Computed values

Within r2SCAN ΔSCF on r2SCAN+rVV10 geometries, a surface O atom (bonded to H and Zn; accepting an H bond from O; 0.6 Å above the adsorbate-free surface's top heavy atom) beside the adsorbed product of the step OH* + H2O2 → OOH* + H2O on hydroxylated (0001) slab of wurtzite ZnO (bridging OH: 5.6 nm⁻²) (θ = 0.92 nm⁻²) (remark: the slab has an unscreened polarization field; the product may have lower forms) is found to have a relaxation contribution to the O 1s chemical shift with respect to the substrate peak of 1.36 eV.